Simulation summary

[revTPSS] Cd4SSeTe2 (space group R3m), at 3 GPa: computed band gap E_g = 0.00 eV
[Hartree-Fock] CsSnCl3 (space group Pnma): computed band gap E_g = 9.66 eV; vs measured: CsSnCl3 (phase not stated): band gap 2.8 eV